According to ωB97M-V/SMD//B3LYP-D4 with no outer waters, aqueous [Mg(C2H7O7P2)(H2O)4]⁺ (octahedral, singlet, ligand bound by 2 phosphoryl O, protonated at alcohol O and phosphoryl O ×3; ligand, in any protonation state: 1-hydroxyethane-1,1-diphosphonate) has an intrinsic atomic orbital (IAO) charge of the Mg atom of 1.65 e, a summed intrinsic-atomic-orbital charge over the 1-hydroxyethane-1,1-diphosphonate ligand of -0.81 e, a mean IAO partial charge on the H₂O ligands of 0.04 e and a partial charge on the most positive H atom from intrinsic atomic orbital analysis of 0.451 e.